First-principles data

HSE06 gives orthorhombic Cd₂SiO₄ (cadmium orthosilicate) [Pnma] an ion-clamped dielectric constant of 3.28, a lowest optical phonon frequency at Γ of 37 cm⁻¹ and a maximum zone-center phonon frequency with LO-TO splitting of 1004 cm⁻¹.

r2SCAN gives the (216) orthorhombic La₂ZrO₅ surface [Pnma] a γ_surf of 0.96 J/m2.

r²SCAN+rVV10 predicts that the (011̄8) rhombohedral Sb₈Te₃ surface [R3̄m] has a γ_surf of 0.47 J/m2.

r2SCAN gives hexagonal Ti₂In [P6₃/mmc] (treated as non-magnetic) a ΔHf of -0.18 eV per atom.

r²SCAN+rVV10 predicts that the (40-1) surface of In3Te2Se2 [C2/m] has a γ_surf of 0.36 J/m2.

r2SCAN predicts that tetragonal Rb₃Nb(O₂)₄ (rubidium tetraperoxoniobate) [I4̄2m] has a ΔHf of -1.53 eV per atom.

PBEsol, for the best-conducting or the mean polarisation gives tetragonal Sr₅Sn₃ [I4/mcm] (wavelength: 633, thickness: 10) (remark: above a zero of ε1 at 0.27 eV that is too damped to count) an Epl of the lowest plasmon mode (best-conducting or average polarization) of 10.38 eV.

HSE06 with spin-orbit coupling where it matters, averaged at 300 K, over all directions gives orthorhombic Ga₅As₃S₃ [Pmm2] a HSE06 mean hole effective mass mh* of 0.29 m₀.

rev-vdW-DF2 predicts that monoclinic Cu₃HfTe₄ [P2₁/m] has a density ρ of 7.45 g/cm3, an energy relative to competing phases of 93 meV per atom and a density of states at the Fermi level of 0.30 per eV per atom.

Boltzmann equation in the hybrid HSE06 gives orthorhombic ordered Sc₀.₅Al₀.₅N [Pmc2₁] a proportion of lattice thermal conductivity due to interband phonon tunnelling at room temperature (Boltzmann transport, HSE06) of 0.32 %, a κph anisotropy ratio (max/min, 300 K, HSE06-BTE) of 1.53, a smallest principal value of the HSE06 BTE lattice thermal conductivity tensor at room temperature of 40.23 W/(m K), an average phonon linewidth as a percentage of frequency at room temperature from a BTE calculation at the HSE06 level of 0.55 % and an orientation-averaged phonon thermal conductivity at room temperature calculated with the HSE06 hybrid functional of 53.5 W/(m K).

r2SCAN predicts that orthorhombic Sc₂SiS [Cmcm] (remark: without scattering by electrons; metallic, and in good metals electrons carry most of the heat; the lattice part leaves out scattering by electrons, so may be too high) has an electronic thermal conductivity LσT at room temperature (Wiedemann–Franz) of 19.00 W/(m K), an a-axis lattice thermal conductivity at room temperature (r2SCAN, phonon BTE) of 18.96 W/(m K), a component of the lattice thermal conductivity tensor along b at room temperature (DFT-r2SCAN, BTE) of 9.89 W/(m K), a κL along c at room temperature (r2SCAN-BTE) of 20.30 W/(m K), a direction-averaged phonon thermal conductivity of the isotopically pure crystal at room temperature from the Boltzmann transport equation with r2SCAN of 16.56 W/(m K) and a LTC in the direction of easiest heat flow at room temperature from the phonon Boltzmann equation at the r2SCAN level of 20.30 W/(m K).

r2SCAN gives trigonal BaMg₅P₄ [P3̄m1] a density ρ of 2.86 g/cm3, an energy relative to competing phases of 31 meV per atom and an energy of cohesion of 3.36 eV per atom.

r2SCAN predicts that α-tin tungstate has a Sn s contribution to the conduction band minimum of 0.00 %.

r²SCAN+DMFT at 600 K with a fixed double counting gives orthorhombic Co₂Ge (dicobalt germanide) [Pnma] a relative change in ρ at one-tenth of the assumed scattering rate of 56 %.

r²SCAN+U predicts that orthorhombic LaTiO3 [Pnma] has a bulk modulus B of 168 GPa.

r2SCAN predicts that orthorhombic Sr₂ZnSbP [Cmc2₁] has a volume per atom of 29.2 A^3/atom.